First-principles data

[transition-state theory on r2SCAN+rVV10] clean (111) facet of Cu, RuO4 adsorbed on a full inhibitor layer of CF3COOH (bound by CF3COOH → C2O2F3* + ½ H2; 6.1 per nm²), A = 1.48 nm², P = 10 Pa (remark: not checked against measurements; it binds more strongly between the inhibitors; rates may be too high at low temperature; with estimated vibrations): log10 θeq of the intact molecule at 250 °C, neglecting reactions = -9.7